Simulation summary

At the GGA-PBEsol level, Mg3NiSc4 (Im-3m) shows a volume of 20.3 Å³ per atom.
At the r²SCAN level, NaBi2TaO6 (No. 146) (+1.5% biaxial strain in the (10-10) plane) shows a static dielectric constant of 27.8.
According to r²SCAN, VAu4 (No. 69) has a lattice constant a of 4.027 Å, a lattice constant b of 4.030 Å, a lattice constant c of 20.51 Å, a density of 16.75 g/cm³, a mean distance to the nearest neighbour of 2.784 Å and a mean distance from Au to its 12 nearest neighbours of 2.889 Å.
According to rVV10, SiBiTe3 (No. 162) has a lowest optical phonon at the zone centre (negative if imaginary) of 20.18 cm⁻¹.